Ta₂NbN₃ (P6̄2c, #190), antimony incorporated on the tantalum sublattice (SbTa) (6-fold site), 1 in 12 by r2SCAN -> DOS near E_F (about ±0.4 eV) 0.142 states/eV per atom
Au₂CuSn₃ (R3̄c, #167) by PBE -> DOS near E_F (about ±0.4 eV) 0.343 states/eV per atom